DFT results

Q: What does vdW-DF3-opt2 give for MgTeO3 in R-3, no. 148?
A: The magnetic moment per atom is 0.00 μ_B/atom.

Task: estimate the DFT (PBE) result for Nb2BS2 in R-3m, no. 166.
Answer: magnetic moment per atom 0.00 μ_B/atom

Q: What does r2SCANh give for LaWN3 in Pna2_1, no. 33?
A: The magnetic moment per atom is 0.00 μ_B/atom.

Task: estimate the r2SCAN meta-GGA result for La2MoO6 in C2/c, no. 15.
Answer: magnetic moment per atom 0.00 μ_B/atom

Q: What does r2SCAN meta-GGA give for MnIrGa in I-4m2?
A: The magnetic moment per atom is 0.00 μ_B/atom.

Task: estimate the HSE06 hybrid DFT result for Na2PtS2 in Cmc2_1, no. 36.
Answer: magnetic moment per atom 0.00 μ_B/atom

Q: What does DFT (PBE) give for Ta5Ga3C in P63/mcm?
A: The magnetic moment per atom is 0.00 μ_B/atom.

Task: estimate the r2SCAN meta-GGA result for GdIrGe2 in Immm, no. 71.
Answer: magnetic moment per atom 0.00 μ_B/atom

Q: What does r2SCAN+rVV10 give for Na(HF)2F·H2O in P-1?
A: The magnetic moment per atom is 0.00 μ_B/atom.

Q: What does r2SCAN meta-GGA give for YPtGa2 in Cmcm, no. 63?
A: The magnetic moment per atom is 0.00 μ_B/atom.

Q: What does r2SCAN+rVV10 give for inverse trirutile Mn2TeO6 in P4_2/mnm, no. 136?
A: The magnetic moment per atom is 0.00 μ_B/atom.

Task: estimate the r2SCAN meta-GGA result for fluorite-type OsO2.
Answer: magnetic moment per atom 0.00 μ_B/atom

Task: estimate the r2SCAN+rVV10 result for EuTe in F-43m, no. 216.
Answer: magnetic moment per atom 3.50 μ_B/atom

Q: What does rev-vdW-DF2 give for KCu2Se2 in I4/mmm, no. 139?
A: The magnetic moment per atom is 0.00 μ_B/atom.

Task: estimate the r2SCAN meta-GGA result for In3AlN4 in Pmn2_1, no. 31.
Answer: magnetic moment per atom 0.00 μ_B/atom

Q: What does rev-vdW-DF2 give for S2O3Cl4 in P3?
A: The magnetic moment per atom is 0.00 μ_B/atom.

Q: What does r2SCAN+U+rVV10 give for MnPt3O7 in R-3?
A: The magnetic moment per atom is 0.00 μ_B/atom.

Q: What does r2SCAN meta-GGA give for CoB in P213 (remark: the magnetic order is undecided)?
A: The magnetic moment per atom is 0.12 μ_B/atom.

Task: estimate the r2SCAN meta-GGA result for LiY4RhSi4 in C2/m.
Answer: magnetic moment per atom 0.16 μ_B/atom

Task: estimate the r2SCAN+U result for ZrV2O7 in R-3m, no. 166.
Answer: magnetic moment per atom 0.00 μ_B/atom

Q: What does r2SCAN+rVV10 give for TlInTe2 in I-4m2, no. 119?
A: The magnetic moment per atom is 0.00 μ_B/atom.

Task: estimate the r2SCAN meta-GGA result for Mn2ThO6 in P-31m, no. 162.
Answer: magnetic moment per atom 0.00 μ_B/atom

Task: estimate the r2SCAN meta-GGA result for Fe2IrTcO8 in P2, no. 3.
Answer: magnetic moment per atom 0.00 μ_B/atom

Q: What does r2SCAN meta-GGA give for TlSnS2 in Fd-3m, no. 227?
A: The magnetic moment per atom is 0.00 μ_B/atom.

Task: estimate the HSEsol result for CsBaBr3 in R3c.
Answer: magnetic moment per atom 0.00 μ_B/atom

Q: What does r2SCAN meta-GGA give for W4B2C3 in R-3m, no. 166?
A: The magnetic moment per atom is 0.00 μ_B/atom.

Task: estimate the r2SCAN meta-GGA result for CaTmNiGe3 in P6/mmm, no. 191 (remark: 4f moments left out).
Answer: magnetic moment per atom 0.00 μ_B/atom

Task: estimate the r2SCAN meta-GGA result for ZrNi2Be3 in P6/mmm, no. 191.
Answer: magnetic moment per atom 0.06 μ_B/atom

Q: What does r2SCAN+rVV10 give for RbSbAs in C2/m, no. 12?
A: The magnetic moment per atom is 0.00 μ_B/atom.

Q: What does r2SCAN+rVV10 give for AlHSe in P2_1/c, no. 14?
A: The magnetic moment per atom is 0.00 μ_B/atom.

Task: estimate the r2SCAN meta-GGA result for PbLu2F8 in C2/m.
Answer: magnetic moment per atom 0.00 μ_B/atom

Q: What does r2SCAN meta-GGA give for TlNi2S2 in I4/mmm?
A: The magnetic moment per atom is 0.00 μ_B/atom.